DFT results

tetragonal Hf$_3$ZrZnGa$_{11}$ in No. 99
functional: r2SCAN
ε$_1$ at 633 nm: 11
imaginary permittivity ε″ at 633 nm: 36

orthorhombic Ca$_2$Pd$_3$Al$_9$ in No. 63
functional: r2SCAN
ε$_1$ at 633 nm: 8.3
imaginary permittivity ε″ at 633 nm: 33

tetragonal Ta$_4$Ru$_5$Sn in No. 123
functional: r2SCAN
ε$_1$ at 633 nm: 15
imaginary permittivity ε″ at 633 nm: 19

Co3Cu2Ga8 in Cmmm
functional: r2SCAN
ε$_1$ at 633 nm: 2.0
imaginary permittivity ε″ at 633 nm: 16

cubic PdAsTe in No. 198
functional: r2SCAN
ε$_1$ at 633 nm: 4.4
imaginary permittivity ε″ at 633 nm: 22

Ti2TaPb in P4/mmm
functional: r2SCAN
ε$_1$ at 633 nm: 6.4
imaginary permittivity ε″ at 633 nm: 19

tetragonal Ag$_5$Au$_4$Zn$_4$ in No. 87
functional: r2SCAN
ε$_1$ at 633 nm: -16
imaginary permittivity ε″ at 633 nm: 7.1

tetragonal Rh$_5$Zn$_2$InB$_2$ in No. 127
functional: r2SCAN
ε$_1$ at 633 nm: 2.2
imaginary permittivity ε″ at 633 nm: 18

tetragonal BaPd$_2$InAl in No. 129
functional: r2SCAN
ε$_1$ at 633 nm: -13
imaginary permittivity ε″ at 633 nm: 12

rhombohedral Li$_2$BaCu$_2$P$_2$ in No. 166
functional: r2SCAN
ε$_1$ at 633 nm: 8.9
imaginary permittivity ε″ at 633 nm: 7.3

tetragonal SrIrZn$_2$Ga in No. 123
functional: r2SCAN
ε$_1$ at 633 nm: 12
imaginary permittivity ε″ at 633 nm: 8.3

orthorhombic MgNi$_2$H$_3$ in No. 64
functional: r2SCAN
ε$_1$ at 633 nm: 4.5
imaginary permittivity ε″ at 633 nm: 5.7

tetragonal La$_4$MgZn in No. 123
functional: r2SCAN
ε$_1$ at 633 nm: -8.3
imaginary permittivity ε″ at 633 nm: 25

cubic NbCoRuZn in No. 216
functional: r2SCAN
ε$_1$ at 633 nm: 15
imaginary permittivity ε″ at 633 nm: 30

YTaFe4 in F-43m
functional: r2SCAN
ε$_1$ at 633 nm: -0.56
imaginary permittivity ε″ at 633 nm: 30

monoclinic Sr$_2$AgZnN in No. 11
functional: r2SCAN
ε$_1$ at 633 nm: 3.1
imaginary permittivity ε″ at 633 nm: 6.0